At the PBE0-D3(BJ)/SMD//B3LYP-D4 level, acid hydrolysis of the Si–Cl bond in SiCl(OH)2-Cl by aqueous H3O⁺ (3 additional explicit water molecules, 1 M etchant, associative mechanism) (remark: this method missed its lab check; the change with temperature is unreliable; probably too high, as the hydronium must stay beside the bond) shows a log10 of the per-bond transition state theory rate in s⁻¹ at 80 °C in 1 M etchant of 0.9 and a log10 of the per-bond transition state theory rate in s⁻¹ at 160 °C in 1 M etchant of 1.3.
At the LC-ωPBE-D3(BJ)/SMD//B3LYP-D4 level, the Si–Si cleavage step in silicon wet etching by aqueous HF2⁻ with NH4⁺ (cluster model Si(SiH3)(OH)2-SiH3) (1 M pre-complexed etchant, +3 explicit H2O, associative route) (remark: this method missed its lab check; the change with temperature is unreliable) shows a lg(k/s⁻¹) per bond from Eyring theory at 80 °C and c(preassociated etchant) = 1 mol/L of 0.4.